* BaSiO3 [Pbcm]: r2SCAN+rVV10 bulk modulus 76 GPa
* Eu2CdN2 [I4/mmm]: r2SCAN bulk modulus 89 GPa
* ordered PbGe0.5Si0.5O3 [R3, rhombohedral]: r2SCAN+rVV10 bulk modulus 49 GPa
* Ta3Os [P4/mmm]: r2SCAN bulk modulus 255 GPa